L21 MnCo₂Al, +0.75% equibiaxial strain in (001)
functional: PBEsol
DOS near EF (about ±0.2 eV): 0.535 states/eV per atom
average band velocity magnitude at EF: 1.521 10⁵ m/s
electron spin polarization in an energy window around EF: 82.76 %
largest single-site spin moment (m_max): 2.613 μB
spin-orbit-induced magnetic anisotropy energy (positive for an easy axis): -0.016 meV per atom
K_MCA (> 0 for an easy axis): -0.223 MJ/m³

Mn₂Al₃Ga₃ (space group No. 35)
functional: LDA
remark: doubtful: it includes the strain energy of another functional's geometry
ΔEf: -0.1 eV per atom

Pb₂Sn₄MgCdTe₈ (space group No. 69)
functional: PET-MAD-S 1.6 (machine-learned potential)
lowest Γ-point phonon frequency excluding acoustic modes (imaginary reported as negative): -44.08 cm-1

HfZr₂PdNi₃Sb₄ (space group No. 6), -0.8% equibiaxial strain in (001)
functional: r2SCAN-L
DOS near EF (about ±0.4 eV): 0.473 states/eV per atom